Calculated properties

| Crystal | Space group | Functional | Result |
|---|---|---|---|
| SrNi(CN)4·5H2O | C2/m | r2SCAN+SOC | hole-band spin splitting 0.00 meV; valence-band spin-splitting coefficient α 0.00 eV Å; spin-splitting energy ΔE (CB) 0.00 meV; linear spin-splitting coefficient of the conduction band 0.00 eV Å |
| K2MgHfSe4 | P2/m | r2SCAN+SOC | hole-band spin splitting 0.00 meV; valence-band spin-splitting coefficient α 0.00 eV Å; spin-splitting energy ΔE (CB) 0.00 meV; linear spin-splitting coefficient of the conduction band 0.00 eV Å |
| BaLaCuTe3 | Cmcm, orthorhombic | r2SCAN+SOC | hole-band spin splitting 0.00 meV; valence-band spin-splitting coefficient α 0.00 eV Å; spin-splitting energy ΔE (CB) 0.00 meV; linear spin-splitting coefficient of the conduction band 0.00 eV Å |
| RhSnS | P21/c, monoclinic | r2SCAN+SOC | hole-band spin splitting 0.00 meV; valence-band spin-splitting coefficient α 0.00 eV Å; spin-splitting energy ΔE (CB) 0.00 meV; linear spin-splitting coefficient of the conduction band 0.00 eV Å |
| C17H15FO3S | P-1, triclinic | r2SCAN+SOC | hole-band spin splitting 0.00 meV; valence-band spin-splitting coefficient α 0.00 eV Å; spin-splitting energy ΔE (CB) 0.00 meV; linear spin-splitting coefficient of the conduction band 0.00 eV Å |
| C4N4Te | P212121, orthorhombic | r2SCAN+SOC | hole-band spin splitting 2 meV; spin-splitting energy ΔE (CB) 0.00 meV |
| La2CuAlSe5 | Cmc21, orthorhombic | r2SCAN+SOC | hole-band spin splitting 0.00 meV; valence-band spin-splitting coefficient α 0.18 eV Å; spin-splitting energy ΔE (CB) 0.00 meV |
| Ba5Sb2OSe | P4/mmm, tetragonal | r2SCAN+SOC | hole-band spin splitting 0.00 meV; valence-band spin-splitting coefficient α 0.00 eV Å; spin-splitting energy ΔE (CB) 0.00 meV; linear spin-splitting coefficient of the conduction band 0.00 eV Å |
| C16H14O6Zn | P21, monoclinic | r2SCAN+SOC | hole-band spin splitting 0.00 meV; spin-splitting energy ΔE (CB) 0.00 meV |
| Cs2Li2ThTe4 | C2/m | r2SCAN+SOC | hole-band spin splitting 0.00 meV; valence-band spin-splitting coefficient α 0.00 eV Å; spin-splitting energy ΔE (CB) 0.00 meV; linear spin-splitting coefficient of the conduction band 0.00 eV Å |
| Sr3Cu2Cd2As4 | P-3m1 | r2SCAN+SOC | hole-band spin splitting 0.00 meV; valence-band spin-splitting coefficient α 0.00 eV Å; spin-splitting energy ΔE (CB) 0.00 meV; linear spin-splitting coefficient of the conduction band 0.00 eV Å |
| Na3LiFeH6 | R-3m, rhombohedral | r2SCAN+SOC | hole-band spin splitting 0.00 meV; valence-band spin-splitting coefficient α 0.00 eV Å; spin-splitting energy ΔE (CB) 0.00 meV; linear spin-splitting coefficient of the conduction band 0.00 eV Å |
| C4H10BrNO | P21/c, monoclinic | r2SCAN+SOC | hole-band spin splitting 0.00 meV; valence-band spin-splitting coefficient α 0.00 eV Å; spin-splitting energy ΔE (CB) 0.00 meV; linear spin-splitting coefficient of the conduction band 0.00 eV Å |
| SnGeO3 | R-3, rhombohedral | r2SCAN+SOC | hole-band spin splitting 0.00 meV; valence-band spin-splitting coefficient α 0.00 eV Å; spin-splitting energy ΔE (CB) 0.00 meV; linear spin-splitting coefficient of the conduction band 0.00 eV Å |
| BaGe2S5 | Fd-3m, cubic | r2SCAN+SOC | hole-band spin splitting 0.00 meV; valence-band spin-splitting coefficient α 0.00 eV Å; spin-splitting energy ΔE (CB) 0.00 meV; linear spin-splitting coefficient of the conduction band 0.00 eV Å |
| ZrF4 | P-1, triclinic | r2SCAN+SOC | hole-band spin splitting 0.00 meV; valence-band spin-splitting coefficient α 0.00 eV Å; spin-splitting energy ΔE (CB) 0.00 meV; linear spin-splitting coefficient of the conduction band 0.00 eV Å |